Computed values

r2SCAN+rVV10 gives CaLaI4 (Imma, No. 74) (no spin) an average volume per atom of 40.5 Å³/atom.